Computed values

crystal & case & functional & remark & result \\
\hline
protonation of adsorbed acac by N$_{2}$H$_{4}$* to form Hacac* and NH$_{2}$NH* on Ir(211) & Hacac: acetylacetone (enol), acac: acetylacetonate & rev-vdW-DF2 & - & d$_{TS}$(N-H), breaking bond 1.40 angstrom; O–H distance in the transition state, forming bond 1.13 angstrom; transition-state imaginary-mode wavenumber with immobile slab atoms, sign dropped 424 1/cm; net atomic Bader charges summed over the adsorbate in the transition state -0.07 e; zero-point energy contribution to the forward activation barrier -0.12 eV \\
diamond (C) & Al–O complex (AlC–OC), in its lowest form at each charge & hybrid DFT (HSE06) & - & relaxation volume ΔV$_{rel}$ of the 0 charge state 11.6 Å3; minimum dE_f/dε over defect orientations for biaxial tensile strain in the (001) plane, charge state 0 -660 meV/%; upper bound over defect orientations of the formation energy change per unit tensile biaxial strain in the (001) plane, defect charge 0 -471 meV/%; dE_f/dε for uniaxial stress ∥ [110] (ε > 0 in tension, q = 0, min. over orientations) -423 meV/%; strain derivative of the defect formation energy for uniaxial stress along [110] (tensile strain positive), charge state 0, maximum over defect orientations -226 meV/% \\
silicon-rich amorphous SiN:H network in which H makes up 13% of the atoms (Si$_{52}$N$_{56}$H$_{16}$ cell) & reaction Si-N + HF → Si-F + H-N of one molecule with one Si-N bond, at one 1.78 Å bond picked for a low transition state, with the attacked Si bonded to 3 N and 1 Si, and the leaving N to 3 Si at angles of 103° and 113° to the bond & rev-vdW-DF2 on r²SCAN+rVV10 geometries & the same calculation in r2SCAN+rVV10 missed its lab check on reaction energies; the glass is a bond-switching model; the attacked bond doesn't fully break & net reaction energy E$_{rxn}$ (reference: molecule in vacuum and empty glass matrix, negative values favorable) -1.30 eV \\
splitting of chemisorbed SiFN(CH$_{3}$)$_{2}$ into adsorbed SiN(CH$_{3}$)$_{2}$ and a fluorine adatom on Si-terminated WSi$_{2}$(112) with the tetragonal structure & - & RPBE//rev-vdW-DF2 & not checked against measurements & reaction energy relative to isolated adsorbed species, without coadsorbate interactions -0.25 eV \\